Calculated properties

Task: estimate the transition-state theory on rev-vdW-DF2//r2SCAN+rVV10 result for the reaction AsH2C(CH3)3(g) + CH3* → AsHC(CH3)3* + CH4(g) (exchange with a surface group; the molecule's H atom bonds to the surface group's C atom, and the rest of the molecule stays on the surface) at a surface In atom on otherwise clean (110)-oriented InP surface (P-H at a neighbouring site, 1.47 nm² periodic surface cell) (remark: not checked against measurements).
Answer: log10 of the rate constant of crossing the barrier in s⁻¹ (from the adsorbed state, 400 °C) 5.0, log10 of the rate constant of crossing the barrier in s⁻¹ (from the adsorbed state, 550 °C) 6.3 and log10 of the rate constant of crossing the barrier in s⁻¹ (from the adsorbed state, 700 °C) 7.2

Task: estimate the HSE06 ΔSCF on r2SCAN+rVV10 geometries result for a Cl atom (bonded to Al; accepting an H bond from N; one of 3 alike) of intact adsorbed AlCl3 on a-Si2N2O with 1.7 NH2/nm², 3.4 OH/nm² and 3.4 NH/nm² (adsorption density 0.85 nm⁻²) (remark: not checked against measurements; one small patch, and a learned potential made the glass; the surface is metastable, as it has a lower form; a bond of the surface opens).
Answer: core-level Cl 2p3/2 binding-energy shift (relative to Cl bonded to Al in gaseous AlCl3) -3.20 eV

Task: estimate the DFT-r2SCAN result for vacancy-mediated Na diffusion in cubic RuTi (Pm-3m) (substitutional on the Ti site, paired with V_Ti) (remark: not checked against measurements; may not be converged with the cell's size).
Answer: solute-vacancy binding energy (positive if they attract) -0.33 eV

Q: What does HSE06 on r2SCAN geometries give for an O atom (bonded to 1 In and 4 Zn; 2.83 Å from the defect) at an O vacancy holding one H (charge -1; as H on metal; the missing O was bonded to 2 In and 2 Zn; nearest metals Zn at 1.9 Å, In at 2.1 Å, In at 2.3 Å, Zn at 2.7 Å and Zn at 3.2 Å) in amorphous oxide of In and Zn in the atomic ratio 1:2 (remark: such values missed their lab check; a learned potential made the glass; it may ionize in a larger cell; metals trap two of the electrons, and in HSE06 such forms are almost never as stable as charge +1)?
A: The quadrupole coupling C_Q of ¹⁷O is 1.18 MHz.

Q: What does r2SCAN+rVV10 give for wurtzite AlN with Ca on 8.33% of the cation sites and Hf on 8.33% of the cation sites ((0001) film at -1% biaxial strain, one quasi-random Al40Ca4Hf4N48 cell, uniform polarization reversal through the layered hexagonal structure)?
A: The volume per cation site (at the transition state) is 20.05 Å³, the c/a ratio (at the transition state) is 1.452 and the computed band gap (at the transition state) is 2.27 eV.

Q: What does DFT-r2SCAN give for the 48 In atoms in amorphous oxide of In and Zn in the atomic ratio 2:1 (quenched, defect-free, sample ID 6) (remark: such values missed their lab check, which had only other elements; a learned potential made the glass)?
A: The mean size of the quadrupole coupling C_Q of ¹¹⁵In (over all) is 184 MHz, the mean size of the quadrupole coupling C_Q of ¹¹⁵In (over the 18 bonded to 5 O) is 171 MHz and the mean size of the quadrupole coupling C_Q of ¹¹⁵In (over the 28 bonded to 6 O) is 194 MHz.

Task: estimate the DFT (LDA) result for zinc-doped zinc blende BeO, 4.17 at.% on the cation sublattice (σ = 0, single SQS configuration, Be46Zn2O48) (remark: not checked against measurements).
Answer: lattice constant a 3.792 Å

Q: What does PBEsol on HSE06 geometries give for the Be_i–Mn_Ga pair in wurtzite GaN (charge +1, spin 5/2, about Cs symmetry, nucleus: Ga with 4 N at 1.88 to 2.03 Å and 1 Be at 2.27 Å, 3.6 Å from the atom with the most spin, mean of 2 alike) (remark: the isotropic part lacks core polarization)?
A: The isotropic ⁶⁹Ga hyperfine coupling a is 13.8 MHz and the axial ⁶⁹Ga hyperfine coupling b (A∥ = a + 2b) is 0.67 MHz.

Q: What does r2SCAN+rVV10 give for Pca2₁ ZrO2 with La on 6.25% and W on 3.12% of the cation sites (stress-free, single Zr29La2WO64 special quasirandom structure, collective polarization reversal through the nonpolar tetragonal intermediate) (remark: this method missed its lab check; real films switch at far lower fields)?
A: The intrinsic coercive field from the path's steepest slope (forward) is 6.1 MV/cm and the intrinsic coercive field from the path's steepest slope (backward) is 8.1 MV/cm.

Task: estimate the DFT-r2SCAN result for the point defect Cr_Ga in cubic GaP (global-minimum configuration found for each charge state) (remark: not checked against measurements).
Answer: transition level above valence band (+1/0) 0.35 eV, pressure coefficient of the transition level's height above the valence band (+1/0) 2 meV/GPa and pressure coefficient of the transition level's depth below the conduction band (+1/0) -21 meV/GPa
Experiment gives GaP (F-43m) a defect level above the valence band of 0.5 eV (for Cr, donor (0/+), substitutional on cation site).

Task: estimate the DFT-HSE06 result for the N_O–Cl_O pair in alpha-Al2O3 (R-3c) (global-minimum configuration found for each charge state) (remark: not checked against measurements).
Answer: relaxation volume (charge +1, Fermi level at the valence band top) 13.6 Å³ and relaxation volume (charge +1, Fermi level at the conduction band bottom) 21.8 Å³

Q: What does HISS give for a Si dangling bond (backed by three O) with added O near the interface of SiO2 on Si0.5Ge0.5(001) strained to Si (3.2 Å from interface 2 on the amorphous SiO2 side) (remark: one site in one model; the site was built around H, so may be tight; a lower structure may be missing; the passivant also bonds to other atoms; not checked against measurements)?
A: The binding energy (positive if bound) relative to a free O atom (charge -1 before and after) is 8.27 eV, the binding energy (positive if bound) relative to a free O atom (Fermi level at the VBM of Si0.5Ge0.5) is 6.92 eV, the binding energy (positive if bound) relative to a free O atom (Fermi level at mid-gap of Si0.5Ge0.5) is 7.41 eV and the binding energy (positive if bound) relative to a free O atom (Fermi level at the CBM of Si0.5Ge0.5) is 7.90 eV.

Q: What does r2SCAN+rVV10//rev-vdW-DF2 give for MoO2Cl2 adsorbed on Mo(110) precovered with 3.6 C2H5 per nm² (1.12 nm² cell) (remark: the same calculation in rev-vdW-DF2 missed its lab check on clean surfaces; the layer rearranges into a higher form than its reference, and a lower one may exist; it may split as it lands)?
A: The change in adsorption energy from the clean surface (positive if weaker) is 0.39 eV.

Task: estimate the DFT-PBEsol result for a single Bi adatom at a close-packed step of Ag(100).
Answer: energy at the step's foot relative to the terrace -0.240 eV

Q: What does HSE06 on r2SCAN geometries give for a Ga atom (bonded to 4 O; 3.90 Å from the defect) at an O vacancy (charge +2; the missing O was bonded to 3 Ga; nearest metals Ga at 1.6 Å, Ga at 2.0 Å, Ga at 2.1 Å, Ga at 3.6 Å and Ga at 3.6 Å) in amorphous Ga2O3 (a-Ga2O3) (remark: such values missed their lab check; a learned potential made the glass; includes a lasting rearrangement of the glass; the sign means little, as η is near 1)?
A: The quadrupole coupling C_Q of ⁷¹Ga is 10.0 MHz.

Q: What does r2SCAN+rVV10 give for a C atom (bonded to H, 2 C and Co; one of 5 alike) of intact adsorbed CoCp(CO)2 on monoclinic HfO2(-111) fluorinated to 18.3 F atoms/nm² (adsorption density 0.76 nm⁻²) (remark: the surface is metastable, as it has a lower form; a bond of the surface opens)?
A: The bond length C-H is 1.08 Å, the shortest bond length C-C is 1.43 Å, the longest bond length C-C is 1.44 Å, the bond length C-Co is 2.04 Å and the height above the adsorbate-free surface's top heavy atom is 2.3 Å.

Q: What does RPBE//r2SCAN+rVV10 give for the etch step *NH2 + *NH → *N + NH3(g) (NH3 forming from NH2 and a neighbouring NH; once the site has reacted with 3 HBr) on clean β-Mo2N(001) surface (1.44 nm² slab cell) (remark: not checked against measurements; its electronic state is in doubt; other bonds change too; r2SCAN+rVV10's magnetism here may be an artefact; the initial surface may have a lower form; the surface is metastable, as it has a lower form)?
A: The activation barrier is 1.75 eV and the reverse barrier (from the adsorbed products) is 1.55 eV.

Q: What does rev-vdW-DF2 give for an ordered monolayer of the amine C4H11N (R-NH2 → RNH2*, R = butyl) on unmodified niobium (110) (coverage 5.21 molecules nm⁻², 2 per surface cell) (remark: this kind of calculation missed its lab check; such tilts were far too large)?
A: The mean tilt of the tails from the surface normal is 12 degrees.

Q: What does r2SCAN+rVV10 give for Ge,Ti co-doped antipolar orthorhombic Pbca ZrO2 with 6.25% Ge and 6.25% Ti on the cation sites (σ = 0, single SQS configuration, Zr28Ge2Ti2O64)?
A: The effective coordination number of O is 3.3 and the mean bond length of O is 2.113 Å.

Q: What does DFT-r2SCAN give for dissolved Ti in cubic Mo3Si (Pm-3n) (chemical potentials bounded by the elemental phases or spontaneous vacancy formation, competing compounds not considered) (remark: this method missed its lab check)?
A: The equilibrium activation energy of diffusion by Mo vacancies, from its most stable site (Mo-rich) is 5.51 eV and the equilibrium activation energy of diffusion by Mo vacancies, from its most stable site (Si-rich) is 5.07 eV.

Q: What does rev-vdW-DF2 give for SiH2I2 on Ni/Si-terminated NiSi(111) with preadsorbed acac (1.9 nm⁻²) (1.54 nm² cell, acac: acetylacetonate) (remark: this method missed its lab check on clean surfaces; an adsorbed state may be short-lived; the clean surface's cell may differ in width; it binds differently on the clean surface)?
A: The change in adsorption energy from the clean surface (positive if weaker) is 0.04 eV.

Q: What does DFT-HSE06 give for the point defect Cr_i in fluorite CaF2 (in the lowest-energy configuration along its migration path) (remark: the supercell may bias an open shell's anisotropy; not checked against measurements)?
A: The lowest principal value of the elastic dipole (positive if it expands the crystal) (charge +3, Fermi level at the valence band top) is 14.6 eV, the middle principal value of the elastic dipole (positive if it expands the crystal) (charge +3, Fermi level at the valence band top) is 19.6 eV and the highest principal value of the elastic dipole (positive if it expands the crystal) (charge +3, Fermi level at the valence band top) is 23.1 eV.

Task: estimate the r2SCAN+rVV10 result for one H2O molecule in non-crystalline TiO2 (at one cell's bottleneck, in a ring of 7 Ti and 7 O atoms, centred 1.6 Å from the nearest atom of the undisturbed glass, closest contact H to O 1.48 Å, at the transition state) (remark: a learned potential made the glass; bonds of the glass change; for the intact gas, which may also react with the glass; a lower path may be missing).
Answer: harmonic wavenumber of the guest with the glass held still (highest mode) 3060 cm-1, harmonic wavenumber of the guest with the glass held still (2nd highest mode) 3020 cm-1, harmonic wavenumber of the guest with the glass held still (3rd highest mode) 1600 cm-1, harmonic wavenumber of the guest with the glass held still (4th highest mode) 940 cm-1, harmonic wavenumber of the guest with the glass held still (5th highest mode) 770 cm-1 and harmonic wavenumber of the guest with the glass held still (6th highest mode) 710 cm-1

Q: What does rev-vdW-DF2 give for a bilayer of boron phosphide on WSSe (Se-W-S from the bottom) sliding from AbA Ba to AbA Cb stacking (sites lettered from the bottom, anions in capitals, strained to a common lattice) (remark: not checked against measurements; sensitive to the choice of valence shells)?
A: The interlayer binding energy (in AbA Cb stacking) is 22.38 meV/Å², the sliding barrier (out of AbA Cb stacking) is 28.18 meV per unit cell, the sliding barrier per area (out of AbA Cb stacking) is 3.136 meV/Å², the sliding barrier (out of AbA Ba stacking) is 0.46 meV per unit cell and the peak interlayer shear stress (out of AbA Cb stacking) is 583 MPa.

Q: What does HSE06 on r2SCAN geometries give for GaP (F-43m) with Cd on 3.12% of the Ga sites (7.7×10²⁰ cm⁻³) (periodic array of neutral dopants, at the undoped r2SCAN lattice, no spin-orbit coupling) (remark: not checked against measurements)?
A: The band velocity relative to the undoped band's (corrected for the array's band folding, at the Fermi surface) is 0.97, the spectral weight kept by the unfolded band (at the Fermi surface) is 84 %, the share of the band on Cd (at the Fermi surface) is 4.2 % and the share of the band on the replaced atom before doping (at the Fermi surface) is 0.8 %.

Q: What does DFT (LDA) give for wurtzite ZnO with Cd on 8.33% of the cation sites ((0001) film at -2% biaxial strain, one quasi-random Zn44Cd4O48 cell, lowest unconstrained path found for polarization reversal in 48 formula units) (remark: not checked against measurements)?
A: The switching barrier is 72.2 meV per formula unit.

Q: What does r2SCAN+rVV10 give for SrO-terminated tetragonal SrTiO3(001), initially clean, with 5.0 HF nm⁻² adsorbed (1.21 nm² slab cell) (remark: a rebuilt layer, which a real surface needn't reach; from a provisional projection)?
A: The mean F-Sr ICOHP (added F bonded to 2 Sr) is -1.02 eV and the mean F-Sr bond order ICOBI (added F bonded to 2 Sr) is 0.12.

Task: estimate the DFT-r2SCAN result for cubic In2O3 (space group Ia-3) in which Mo replaces 1.56% of the In atoms (4.8×10²⁰ cm⁻³) (ordered neutral dopants, site CN = 6 (O neighbors), undoped-host lattice (r2SCAN), site sym. -3, w/o SOC) (remark: not checked against measurements; another form is close in energy, and other methods may prefer it; dopant states pin the Fermi level, so the carrier count is an estimate).
Answer: dopant scattering potential for electrons (rms matrix element times cell volume, between states 0.54 Å⁻¹ apart and 0.99 eV from the band edge) 50 eV Å³

Task: estimate the HISS result for near-interfacial O_i defect in an a-Al2O3/a-In3GaZn2O8 stack (within amorphous Al2O3, 1.5 Å off interface 2, attached to 2 O in charge state q = +2, to 2 Al and 1 Ga in charge state q = -2) (remark: one site in one model; the defect moves or rebonds away from this site; its depth differs with its charge; the same calculation in HSE06 missed its lab check).
Answer: transition level above valence band of amorphous In3GaZn2O8 (0/-2) 1.79 eV

Task: estimate the ωB97M-V//ωB97X-D3(BJ) result for the gas-phase dissociative ionization e⁻ + CoCp(CO)(SMe2) → CoCp(CO) + Me2S⁺ + 2 e⁻ (remark: not checked against measurements; the double hybrid and the other functionals disagree; a ground state's spin is unsure).
Answer: thermochemical threshold energy at 0 K 9.16 eV

Q: What does r2SCAN on HSE06 geometries give for the Ni_i–S_Si pair in diamond cubic Si (Fd-3m) (charge +1, spin 1/2, about C1 symmetry, nucleus: Si with 1 S at 2.32 Å and 3 Si at 2.34 to 2.37 Å, 4.21 Å from the atom with the most spin)?
A: The net spin on the atom (in its Voronoi cell) is 0.056 electrons.

Q: What does PBE0-D3(BJ)//ωB97X-D3(BJ) give for the gas-phase dissociative electron attachment e⁻ + ZrH(vinyl)3 → ZrH(vinyl)2⁻ (rearranged) + C2H3 (remark: not checked against measurements; a ground state's spin is unsure)?
A: The thermochemical threshold energy at 0 K is 2.78 eV.